{"compound": "LaVOSe2", "space_group": "C2/m", "system": "Co substituting for V (12-fold site), 1 in 6", "method": "SOGGA", "density of states within about 0.4 eV of the Fermi energy [states/eV per atom]": 0.662, "spin polarisation in the vicinity of the Fermi level [%]": 60.59, "net spin magnetic moment per cell [μ_B]": 11.41, "max. atomic spin moment m_s [μ_B]": 2.072}
{"compound": "YAsS4", "space_group": "P-1", "method": "PET-OMAD-S+D3(BJ) (machine-learned potential)", "atomic volume [Å³ per atom]": 22.1}
{"compound": "Ba2CuZn", "space_group": "Amm2", "system": "(010) surface, 14.0 Å film", "method": "LDA", "workfunction [eV]": 1.42}
{"compound": "Rb2CuTaSe4(0 1 0) slab", "space_group": "Fddd", "system": "10.4 Å film", "method": "r2SCAN", "E_vac − E_CBM [eV]": 3.15}
{"compound": "La5Sn3O", "space_group": "Fmmm", "system": "substitutional Cl impurity at the O site (Cl_O), 1 in 4", "method": "PBEsol", "substitution energy E_sub [eV]": 3.24}
{"compound": "Sc3Ag2Ga4", "space_group": "C2/m", "system": "(001) surface, 21.8 Å film", "method": "PET-OMAD-S (machine-learned potential)", "surface energy per unit area [J/m^2]": 1.16}
{"compound": "Ti2WAl", "space_group": "P4/mmm", "system": "(110) surface, 4.6 Å film", "method": "optB88-vdW", "remark": "doubtful: it includes the strain energy of another functional's geometry", "surface energy per unit area [J/m^2]": 2.27}
{"compound": "RhPtPd2Ga2(1 1 0) slab", "space_group": "Pmc21", "system": "3.6 Å film", "method": "PBEsol+DMFT", "maximum dynamically screened moment of a d shell in the paramagnetic state [μ_B]": 0.236, "maximum instantaneous local moment of a d shell [μ_B]": 1.250, "effective mass enhancement": 1.203}
{"compound": "GaAl5As3Sb3", "space_group": "Pm", "system": "Be substituting for Al (site 2 of 5), 1 in 20", "method": "PBEsol", "computed largest gap near E_F [eV]": 0.644, "computed HOMO-LUMO energy gap ΔE_HL [eV]": 0.000}
{"compound": "Sr2PdZn", "space_group": "R3m", "system": "neutral antisite Zn on the Pd sublattice (Zn_Pd), 28-atom cell, from the pure elements", "method": "r2SCAN", "formation energy E_f [eV]": 1.13}
{"compound": "YAgSSe", "space_group": "R-3m", "system": "Br substituting for S, 1 in 8", "method": "HSE06", "computed largest gap near E_F [eV]": 2.370, "computed HOMO-LUMO energy gap ΔE_HL [eV]": 0.000}
{"compound": "CsHgFCl2(0 1 0) slab", "space_group": "P21/m", "system": "11.2 Å film", "method": "PBEsol", "E_vac − E_CBM [eV]": 3.56}
{"compound": "AgCuAl2Se4(1 0 0) slab", "space_group": "I-42m", "system": "5.6 Å film", "method": "PBEsol", "surface energy per unit area [J/m^2]": 0.89}
{"compound": "Sr3LaPt8", "space_group": "Cm", "system": "neutral interstitial C atom (C_i), 36-atom cell", "method": "r2SCAN", "maximum host-atom displacement [Å]": 0.348}
{"compound": "Y8GaSe4S3", "space_group": "R-3m", "system": "I substituting for Se (site 2 of 2), 6.25% I", "method": "r2SCAN", "lattice constant a [Å]": 8.028, "c-axis length [Å]": 20.13, "average distance from the dopant site to its 6 nearest neighbors [Å]": 3.106, "atomic volume change ΔΩ/Ω_0 [%]": 0.878}
{"compound": "LaBiO2I2", "space_group": "P4mm", "method": "HSE06+D3", "computed band gap E_g [eV]": 2.37}
{"compound": "Pb5STe4", "space_group": "R-3m", "system": "(11-20) surface, 9.0 Å film", "method": "HSE06", "E_vac − E_CBM [eV]": 3.52}
{"compound": "Ca3Ag2Ga", "space_group": "P4/mmm", "method": "LDA", "density of states within about 0.4 eV of the Fermi energy [states/eV per atom]": 0.581, "G_VRH [GPa]": 20.94, "aggregate Young's modulus Y (VRH) [GPa]": 54.83, "elastic modulus C11 [GPa]": 60.54, "elastic modulus C12 [GPa]": 42.96, "elastic modulus C13 [GPa]": 39.49}
{"compound": "BaZnSn", "space_group": "Cmcm", "method": "PBEsol", "density of states within about 0.4 eV of the Fermi energy [states/eV per atom]": 0.406}
{"compound": "Magnéli phase Ti6O11", "method": "LDA", "density of states within about 0.4 eV of the Fermi energy [states/eV per atom]": 0.541, "spin polarisation in the vicinity of the Fermi level [%]": 14.74, "max. atomic spin moment m_s [μ_B]": 0.431}
{"compound": "NiCu3Al6", "space_group": "P3m1", "method": "HSE06", "density of states within about 0.4 eV of the Fermi energy [states/eV per atom]": 0.193}
{"compound": "Sn5SiN8", "space_group": "Pm", "method": "PBEsol+D3(BJ)", "atomic volume [Å³ per atom]": 14.9}
{"compound": "CrRh8(1 1 0) slab", "space_group": "I4/mmm", "system": "11.3 Å film", "method": "HISS", "density of states within about 0.2 eV of the Fermi energy [states/eV per atom]": 0.758}
{"compound": "Au5Ag", "system": "film, in (10-10) orientation,, about 9 Å thick ({11-20} on the underlying hexagonal axes)", "method": "rev-vdW-DF2", "density of states within about 0.2 eV of the Fermi energy [states/eV per atom]": 0.294}
{"compound": "BaSrCrNbO6", "space_group": "F-43m", "method": "PBEsol", "remark": "not the ground state; doubtful", "hole effective mass (harmonic mean over directions) [m_0]": 2.576}
{"compound": "ordered Hf0.25Zr0.5Ti0.25N(11-20) slab", "space_group": "P3m1", "system": "6.2 Å film", "method": "HSE06", "computed band gap E_g [eV]": 0.00}
{"compound": "MoSi", "space_group": "P4/nmm", "system": "neutral Si vacancy (V_Si), 32-atom cell, Mo-rich", "method": "r2SCAN", "formation energy E_f [eV]": 2.29}
{"compound": "ScCo(1 1 0) slab", "space_group": "Pm-3m", "system": "13.0 Å film", "method": "PBEsol+DMFT", "maximum dynamically screened moment of a d shell in the paramagnetic state [μ_B]": 0.803, "maximum instantaneous local moment of a d shell [μ_B]": 1.634, "effective mass enhancement": 1.763}
{"compound": "Co3Ga2Al2", "space_group": "R-3m", "method": "PET-OMat-S (machine-learned potential)", "atomic volume [Å³ per atom]": 13.1}
{"compound": "La2PdAgSb4", "space_group": "P-4m2", "system": "substitutional Cd impurity at the Pd site (Cd_Pd), 1 in 4", "method": "r²SCAN-L", "remark": "doubtful: it includes the strain energy of another functional's geometry", "substitution energy E_sub [eV]": 0.17}
{"compound": "Ba2MgS2I2(1 0 0) slab", "space_group": "I4/mmm", "system": "7.4 Å film", "method": "WC", "ionization potential (IP) [eV]": 3.85}
{"compound": "TiFeCuAl", "space_group": "F-43m", "system": "(110) surface, 4.1 Å film", "method": "PBEsol", "⟨d_NN⟩ [Å]": 2.310, "height difference between the highest and lowest nuclei in the film [Å]": 2.123, "minimum interatomic distance [Å]": 2.165}